Computed values

Crystal	Space group	Functional	r2SCAN electronic dielectric constant	experiment
N$_{2}$S$_{3}$O	Cc, no. 9	DFT-r2SCAN	3.43	-
ZB gallium monoarsenide	-	DFT-r2SCAN	11.67	electronic permittivity = 10.9 (used at 9-11 um)
Hf$_{3}$Ni$_{3}$Sb$_{4}$	I-43d, no. 220	DFT-r2SCAN	28.10	-
Ca3AlSb3	Pnma	DFT-r2SCAN	10.18	-
Ca3SnTe4	P4/mmm	DFT-r2SCAN	11.93	-
CdAsP	Pna2$_{1}$, no. 33	DFT-r2SCAN	9.67	-
Al$_{2}$SiTe	I-42d, no. 122	DFT-r2SCAN	9.70	-
scheelite-type YAsO4	I41/a	DFT-r2SCAN	3.69	-
α-cuprous tetrachloroaluminate	-	DFT-r2SCAN	3.03	-
PbCuAsS3	Pmn21	DFT-r2SCAN	8.38	-
Sr2YSbO6	P21/c	DFT-r2SCAN	3.70	-
Na3BiO(OH)4·2H2O	No. 2	DFT-r2SCAN	2.76	-
Cu$_{2}$ZnSiSeS$_{3}$	P1, no. 1	DFT-r2SCAN	7.18	-
ZnAlAsS	R3m, no. 160	DFT-r2SCAN	6.75	-
SrCaAl$_{2}$Si$_{2}$N$_{6}$	P1, no. 1	DFT-r2SCAN	4.48	-
wolframite indium orthotantalate	-	DFT-r2SCAN	4.50	-